DFT results

Si at the Σ3 (112)[1-10] symmetric tilt grain boundary in fcc Al, 1.28 solute atoms per nm² / r²SCAN (remark: this method missed its lab check) / most negative segregation energy among the sites, from the most stable site in bulk Al (negative = attractive) -0.22 eV